Crystal	Space group	System	Functional	Remark	Result
polar orthorhombic HfO2	Pca2_1, no. 29	point defect C_{O}, O site with 4 Hf ligands, mean bond length 2.18 Å, net spin moment 1 μB when the charge is +3 and 0 μB when it is +2	r2SCAN meta-GGA	it has rearranged away from the named sites; such energies were too low in their lab check	vertical PL energy, conduction band electron captured by the defect at q = +3 1.68 eV; optical ionization energy (vertical) for electron detrapping from charge +2 3.95 eV; vertical transition energy for radiative hole capture, initial charge state +2 0.99 eV; E_abs for hole photoemission to the valence band from q = +3 (vertical) 3.26 eV
4H-SiC	P6_3mc, no. 186	Si_{C}-Vac_{C} associate, C(k) and C(k) sites, total magnetization 0 μ_B (q = +2) and 1 μ_B (q = +1)	HSE06 hybrid DFT	such energies were too low in their lab check	vertical PL energy, conduction band electron captured by the defect at q = +2 1.39 eV; optical ionization energy (vertical) for electron detrapping from charge +1 2.48 eV; vertical transition energy for radiative hole capture, initial charge state +1 0.66 eV; E_abs for hole photoemission to the valence band from q = +2 (vertical) 1.75 eV